[DFT (r2SCAN)] KRh8Sb5 in P4/mmm, tetragonal: total magnetic moment per atom = 0.00 μ_B/atom
[r2SCAN+rVV10] BeCO3 in P3_121, trigonal: total magnetic moment per atom = 0.00 μ_B/atom
[DFT (r2SCAN)] Sc4HfN3 in P6_3/mmc, hexagonal: total magnetic moment per atom = 0.00 μ_B/atom
[DFT (r2SCAN)] TiMo5HTe8 in P3_1, trigonal: total magnetic moment per atom = 0.00 μ_B/atom
[DFT (r2SCAN)] Ti2V10W3Ag5 in P4/mmm, tetragonal (remark: the magnetic order is undecided): total magnetic moment per atom = 0.00 μ_B/atom
[rev-vdW-DF2] Hf3BiSe in P4/nmm: total magnetic moment per atom = 0.00 μ_B/atom
[DFT (r2SCAN)] HfCoSi in Pnma, orthorhombic: total magnetic moment per atom = 0.27 μ_B/atom
[DFT (r2SCAN)] NbRe5N3 in P6_3mc, hexagonal: total magnetic moment per atom = 0.00 μ_B/atom
[DFT (r2SCAN)] V2C in P-3m1, trigonal: total magnetic moment per atom = 0.00 μ_B/atom
[r2SCAN+rVV10] GaSnS3Cl in R-3, rhombohedral: total magnetic moment per atom = 0.00 μ_B/atom
[r2SCANh] La8BiGa15O36 in Cm, monoclinic: total magnetic moment per atom = 0.00 μ_B/atom
[DFT (r2SCAN)] ordered Na0.25Li0.75TiB3 in R-3m, rhombohedral: total magnetic moment per atom = 0.00 μ_B/atom
[DFT (r2SCAN)] Tl6Mo2O9 in Fm-3m, cubic: total magnetic moment per atom = 0.00 μ_B/atom
[DFT (r2SCAN)] EuZrSi2O7 in C2, monoclinic (remark: the magnetic order is undecided): total magnetic moment per atom = 0.64 μ_B/atom
[DFT (r2SCAN)] LiBaPd in Pnma, orthorhombic: total magnetic moment per atom = 0.00 μ_B/atom
[HSE06+D3] SiAsS in P2/m, monoclinic: total magnetic moment per atom = 0.00 μ_B/atom
[r2SCAN+D4] LiOH in P4/nmm, tetragonal: total magnetic moment per atom = 0.00 μ_B/atom
[DFT (r2SCAN)] RbMgSb in P4/nmm, tetragonal: total magnetic moment per atom = 0.00 μ_B/atom
[DFT (r2SCAN)] fluorite-type PtAl2 in Fm-3m, cubic: total magnetic moment per atom = 0.00 μ_B/atom
[r2SCAN+rVV10] Cs2Ba2Te3 in R-3m, rhombohedral: total magnetic moment per atom = 0.00 μ_B/atom
[HSEsol] PrAg16Ga8Al7Se32 in P1 (remark: 4f moments left out): total magnetic moment per atom = 0.00 μ_B/atom
[r2SCANh] Sr8Ag7Cu(AsO4)8 in Cmm2, orthorhombic: total magnetic moment per atom = 0.00 μ_B/atom
[DFT (r2SCAN)] RbScF4 in Cmc2_1, orthorhombic: total magnetic moment per atom = 0.00 μ_B/atom
[r2SCAN+U] epsilon-MoO3: total magnetic moment per atom = 0.00 μ_B/atom
[DFT (PBEsol)] Ca2Ti3Ge4 in P2_1/c, monoclinic: total magnetic moment per atom = 0.00 μ_B/atom
[r2SCAN+rVV10] Cs2PtTe2S in P1: total magnetic moment per atom = 0.00 μ_B/atom
[DFT (r2SCAN)] Dy15AsO24 in P1, triclinic (remark: 4f moments left out): total magnetic moment per atom = 0.00 μ_B/atom
[DFT (PBEsol)] ZrIrPt2 in P4/mmm, tetragonal: total magnetic moment per atom = 0.00 μ_B/atom
[DFT (r2SCAN)] HfRu8Si7 in R-3m: total magnetic moment per atom = 0.00 μ_B/atom
[DFT (r2SCAN)] Zr2SnC MAX phase: total magnetic moment per atom = 0.00 μ_B/atom
[hybrid DFT (HSE06)] TlInTeO6 in P321, trigonal: total magnetic moment per atom = 0.00 μ_B/atom
[r2SCAN+rVV10] Ti5S2 in I4/mmm, tetragonal: total magnetic moment per atom = 0.00 μ_B/atom